* isolated slab with 8 metal-atom layers built from bulk ferroelectric Pca21 HfO2 in the (011) orientation, P along [001], double-sided H2O adsorption (2 per face) with 1 H⁺ removed at P+ and re-adsorbed at P−, all per 37 Å² cell: one-shot HSE06 on r2SCAN+rVV10 orbitals and geometries (remark: not checked against measurements; the bare film is only metastable) ΔE per cell for H2O uptake by the bare film (ΔE < 0 is favorable) -6.751 eV
* a free-standing (001) film of 4 cation layers cut from tetragonal (P42/nmc) Hf0.5Zr0.5O2, indexed on a 3.6 × 3.6 × 5.2 Å cell, Hf and Zr in alternate planes, with 2 H2O taken up on each face per 26 Å² cell: r2SCAN on r2SCAN+rVV10 geometries (remark: the same calculation in r2SCAN+rVV10 missed its lab check; the bare film is only metastable; it may have no barrier to the lower form; only metastable) adsorption energy per H2O relative to the bare film (negative if favorable) -1.146 eV
* isolated slab with 8 metal-atom layers built from bulk ferroelectric Pca21 ZrO2 in the (011) orientation, polar axis along c, 1×2 cell, F⁻ adsorption on the positive face and F-for-O substitution on the negative face, 1 of each per 76 Å² cell: LDA on r2SCAN+rVV10 geometries (remark: not checked against measurements; includes the effect of the field from its faces' net charge; the bare film is only metastable; it may have no barrier to the lower form; only metastable) formation energy per surface charge pair from the bare film and HF, with H2O as byproduct (negative values are favorable) -4.275 eV